tetragonal ordered Al0.5Ga0.5P (P-4m2, No. 115), N incorporated on the P sublattice (N_P), 1 out of 16 by MACE-MPA-0 (machine-learned potential) → substitution energy E_sub 0.16 eV
trigonal CO2 (carbon dioxide) (P3121, No. 152), Ge incorporated on the C sublattice (Ge_C), 1 out of 9 by DFT (PBEsol) → substitution energy E_sub -1.98 eV
6H-SiC (P63mc), B substituting for C (site 1 of 3), 1 in 24 by DFT (PBE) (remark: doubtful: it includes the strain energy of another functional's geometry) → substitution energy E_sub 2.03 eV
hexagonal hafnium tungsten nitride (HfWN2) (P-6m2, No. 187), P incorporated on the N sublattice (P_N), 1 out of 18 by WC (remark: doubtful: it includes the strain energy of another functional's geometry) → substitution energy E_sub 3.25 eV
orthorhombic Fe3C (iron carbide) (Pnma, No. 62), Mn incorporated on the Fe sublattice (Mn_Fe) (13-fold site), 1 out of 24 by PET-OMat-S (machine-learned potential) → substitution energy E_sub -0.05 eV
AlBNP (P-6m2), C substituting for N, 1 in 12 by PBE+D3(BJ) (remark: doubtful) → substitution energy E_sub 3.91 eV
zinc-blende boron phosphide, Se incorporated on the P sublattice (Se_P), 1 out of 27 by PET-OMat-S (machine-learned potential) → substitution energy E_sub 1.70 eV
In4AsP3 (P-43m), Si substituting for P, 1 in 12 by DFT (PBE) (remark: doubtful) → substitution energy E_sub 1.57 eV
HfZrMo4 (F-43m), Ti substituting for Hf, 1 in 4 by PET-OMat-S (machine-learned potential) → substitution energy E_sub 0.56 eV
hexagonal zirconium selenide (ZrSe) (P63/mmc, No. 194), Hf incorporated on the Zr sublattice (Hf_Zr), 1 out of 18 by DFT (r2SCAN) (remark: doubtful: it includes the strain energy of another functional's geometry) → substitution energy E_sub 0.51 eV
orthorhombic InBr (indium(I) bromide) (Cmcm, No. 63), Zn incorporated on the In sublattice (Zn_In), 1 out of 12 by DFT (PBEsol) (remark: doubtful) → substitution energy E_sub 1.10 eV
Cu2GaAlO4 (P-3m1), Cd substituting for Ga, 1 in 4 by DFT (PBEsol) → substitution energy E_sub 3.96 eV